Calculated properties

According to rev-vdW-DF2, the elementary step CCCCC* → CCCC* + C* on TaSi2(10-12) with Si termination (remark: not checked against measurements; the surface itself rearranges) has a reaction energy (each species adsorbed separately) of -0.37 eV.
According to RPBE//r2SCAN+rVV10, the etch step (*N)2ZrF2 + HF(g) + H2O(g) → (*N)ZrF3 + *NH + H2O(g) (HF breaking the Zr-N back bond, with H2O as the proton's relay; once the site has reacted with 1 HF; Zr in place of the reacting Si atom; the site also has a dative bond to *NH; the site also has a dative bond to *NH2) on β-Si3N4(0001) with NH2 and NH coverages of 6.0 and 6.0 nm⁻² (1.50 nm² slab model) (remark: not checked against measurements; other bonds change too) has a reaction energy (from the separated reactants to the separated products, at the best site found) of -1.25 eV.
At the optB88-vdW//rev-vdW-DF2 level, *Mo(HBr)(NH2)Br3 → *Mo(NH2)Br3 + *HBr on β-Mo2N(001) (Mo/N-terminated) (remark: this method puts whole depositions too far uphill) shows a reaction energy (each species adsorbed separately) of -0.17 eV.
According to rev-vdW-DF2, the reaction SiH2N(CH3)2* → N(CH3)2* + SiH2* on Si/Ti-terminated C54-TiSi2(131) (axes a < b < c) (remark: not checked against measurements) has a reaction energy (each species adsorbed separately) of 0.05 eV.
At the HSE06-D3(BJ)//r2SCAN+rVV10 level, the reaction [C6H4N3]* + MoO2Cl2 → Cl* + [C6H4N3]MoO2Cl at a full inhibitor layer of benzotriazole (bound by benzotriazole + OH* → C6H4N3* + H2O; 2.1 per nm²) on amorphous SiO2 surface with an OH density of 4.1 nm⁻² (slab cell with a surface area of 1.45 nm²) (remark: not checked against measurements; one patch of a glass that a learned potential made; the slab has a lower form) shows a reaction energy (from the separated reactants to the adsorbed products) of -0.42 eV and a reaction energy (from the separated reactants to the separated products) of 0.60 eV.
At the RPBE//rev-vdW-DF2 level, CHNH(a) → CH(a) + NH(a) at the Si-terminated Mo3Si(110) surface (remark: not checked against measurements) shows a reaction energy (each species adsorbed separately) of -0.28 eV.
At the RPBE//rev-vdW-DF2 level, the reaction Mo(N(CH3)2)* → Mo(CH3NCH2)* + H* on Si-terminated Mo5Si3(110) (remark: this method puts whole depositions too far uphill) shows a reaction energy (each species adsorbed separately) of 0.66 eV.
According to r2SCAN+rVV10, the reaction Si-O + H2O → Si-OH + H-O of one molecule with one Si-O bond in fluorosilicate glass (SiOF) with 7% F (modelled as Si36F8O68) (lowest found in a search over such bonds) (remark: this method missed its lab check on reaction energies; the glass is a bond-switching model) has a reaction energy (from the free gas and the empty glass, negative if favourable) of -0.46 eV.